Simulation summary

Formula	Case	Theory	Remark	Activation energy of the defect diffusion coefficient, charge +1, 100–400 °C [eV]	Common logarithm of the pre-exponential diffusion constant D₀ in cm² s⁻¹, charge state +1, 100 to 400 °C
hydrogen interstitial in melt-quenched amorphous InGaZnO4 (270 K/ps)	168-atom model no. 3	DD-PBE0 + transition-state theory with r2SCAN prefactors	a learned potential made the glass; the activation energy is too high, to judge by measurements	1.58	-1.2